Computed values

Formula; Symmetry; Case; Theory; Ionization potential [eV]
α-CdP₂ (100) surface; -; -; r²SCAN+rVV10; 4.83
TiSnO4; Cmmm; (010) surface; r²SCAN; 7.46
BeHg₂Te₃ (100) surface; Cmc2₁; -; r²SCAN+rVV10; 5.23
monoclinic fergusonite NbLuO₄ (010) surface; -; -; r²SCAN; 7.90